Simulation summary

r²SCAN predicts that InPt$_5$Ge in P4/mmm (+1.5% biaxial strain in (001), no Poisson relaxation) has a DOS within ~0.2 eV of E$_F$ of 0.471 states/eV per atom, a strain energy of 10.45 meV atom⁻¹ and a direction-averaged in-plane stress σ$_{ip}$ (positive for tension) of 6.490 GPa.
GGA-PBEsol predicts that PtPd2Au in P4/mmm has a DOS within ~0.2 eV of E$_F$ of 1.490 states/eV per atom, a mean Fermi velocity ⟨v$_F$⟩ of 2.752 10⁵ m/s, a G$_{VRH}$ of 55.47 GPa, a polycrystalline Young's modulus (Hill) of 153.3 GPa, a stiffness matrix element C11 of 314.8 GPa and a stiffness matrix element C12 of 144.7 GPa.
mBEEF predicts that Sn$_4$S$_3$Te in Amm2 (biaxial ε$_∥$ = -0.8%, (100) plane) has a cell volume per atom of 27 A^3/atom.
Experiment gives InGaO3 (β-Ga2O3 type, C2/m) a band gap of 3.3 eV (approximate). HSE06 gives InGaO$_3$ in P2/m a calculated VBM–CBM gap of 2.3 eV.
SevenNet-0 (machine-learned potential) gives AuCo$_3$N in P$\bar{4}$m2 (remark: not the ground state) a G$_{VRH}$ of 52.32 GPa, a polycrystalline Young's modulus (Hill) of 139.8 GPa, a highest zone-center phonon frequency of the computed cell of 378.2 cm-1, an isotropic Poisson ratio (VRH) of 0.336, a longitudinal sound speed in the polycrystalline material of 4.264 km/s and a v$_t$ (polycrystal) of 2.119 km/s.
r2SCAN+D3(BJ) gives ZnYPS in R$\bar{3}$m a conduction-band effective mass of 0.38 m0.
SevenNet-l3i5 (machine-learned potential) predicts that MgZnCe in P6$_3$/mmc has a cell volume per atom of 23 A^3/atom.
GGA-PBEsol gives ZrNbMn2 in I41/amd (spins alternating (001) planes) a DOS within ~0.4 eV of E$_F$ of 0.890 states/eV per atom, a maximum site-projected spin moment of 0.000 μ_B and an E − E$_{FM}$ (FM-initialized reference) of 2.76 meV per Mn atom.